First-principles data

We ran PET-OMAD-S (machine-learned potential) on CsKS [R-3m] and found that its C44 is 9.58 GPa, its Poisson's ratio νH in the Hill approximation is 0.313, its longitudinal wave velocity of the polycrystalline aggregate is 3.005 km s⁻¹, its vt (polycrystal) is 1.569 km s⁻¹ and its Debye temperature from elastic constants is 155.6 K.
We ran HSE06 on W₂Co₃Al [Cmmm] ((001) biaxial strain, ε = -1.2%) and found that its V/N is 12.0 Å³ per atom.